DFT results

[HSE06] orthorhombic ordered Cd₀.₂₅Hg₀.₇₅Te (Amm2): formation energy referenced to the P42/mnm phases of CdTe and HgTe = 0.952 meV/atom
[r²SCANh] orthorhombic ordered Cd₀.₅Hg₀.₅Te (Pmn2₁): formation energy referenced to the P42/mnm phases of CdTe and HgTe = 0.749 meV/atom